DFT results

Within ωB97X-D3(BJ), the gas-phase protonolysis TS for Ta(OH)I<sub>4</sub> + H<sub>2</sub>O → Ta(OH)<sub>2</sub>I<sub>3</sub> + HI (via the spin-singlet route) is found to have a r_Ta–I (breaking bond) of 3.10 Å, a Mayer bond order of the scissile tantalum–iodine bond of 0.47, a r_H–O (breaking bond) of 1.50 Å, a Mayer bond order of the scissile hydrogen–oxygen bond of 0.19, an interatomic distance R(Ta-O) of the incipient bond of 2.01 Å and a Mayer bond order (MBO) of the Ta–O bond being formed of 0.88. Within ωB97X-D3(BJ), the pre-reaction complex of the gas-phase protolysis TaI<sub>5</sub> + CH<sub>3</sub>CH(CH<sub>3</sub>)OH → Ta(CH<sub>3</sub>CH(CH<sub>3</sub>)O)I4 + HI (multiplicity = 1) is found to have a Ta–I distance (bond broken in the reaction) of 2.69 Å, a MBO(Ta–I) for the bond broken during the reaction of 1.12, a H–O distance (bond broken in the reaction) of 0.97 Å, a MBO(H–O) for the bond broken during the reaction of 0.92, a tantalum–oxygen distance for the bond that the reaction forms of 2.25 Å and a MBO of the Ta–O bond that forms in the reaction of 0.35.